DFT results

KNbO2S [P4mm], +3% biaxial strain in the (001) plane; DFT-PBE (remark: without LO-TO splitting); highest-frequency Γ mode without LO–TO splitting 462 cm⁻¹
NiRuAl6 [P-6m2]; DFT-PBE; ρ_calc 4.437 g/cm³; ⟨d_NN⟩ 2.491 Å; lattice parameter a 4.238 Å; c-axis lattice parameter 7.740 Å; mean distance d_avg of the 11 nearest atoms from the Ru site 2.650 Å
ordered Sn0.75Si0.25 [R3m]; PET-MAD-S 1.6 (machine-learned potential); volume per atom 31.4 Å^3/atom
LiAgB2Si2 [P-3m1], at 3 GPa; DFT-PBE; volume per atom 13.0 Å^3/atom